According to DFT (LDA), a sheet of MoWSe4 (remark: doubtful: it includes the strain energy of another functional's geometry) has a mixing energy relative to isostructural MoSe₂ and WSe₂ sheets of -1.603 meV atom⁻¹.